Crystal, Symmetry, System, Method, Energy of formation [eV per atom]
tetragonal LiBaN, "P42/mmc, no. 131", -, r2SCAN, -0.49
NpPuB4, P6/mmm, -, r2SCAN, -0.52
Sb3Se4, C2/m, -, vdW-DF-cx, -0.18
orthorhombic Ba4Ga3Si, "Pmm2, no. 25", no spin, r2SCAN, -0.46
rhombohedral InGaSeS2, "R3m, no. 160", -, r2SCAN+rVV10, -0.73
orthorhombic Ac3SiTe2, "Fddd, no. 70", -, r2SCAN+rVV10, -1.53
tetragonal BaMg4Si3, "P4/mmm, no. 123", -, r2SCAN, -0.34
Li3Ca2Ni3N3, P-62m, -, r2SCAN, -0.53
cubic AcAlO3, "Pm-3m, no. 221", -, r2SCAN, -3.60
orthorhombic Ca3Co2O7, "Cmc21, no. 36", -, r2SCANh, -2.16
monoclinic Fe8Co2Ga, "C2/m, no. 12", -, r2SCAN, -0.09
rhombohedral CaZrAs2, "R-3m, no. 166", -, r2SCAN, -1.41